Computed values

formula  symmetry  system  method  E_f [eV atom⁻¹]
AgPd2Br5  Fdd2  no spin  r2SCAN+rVV10  -0.35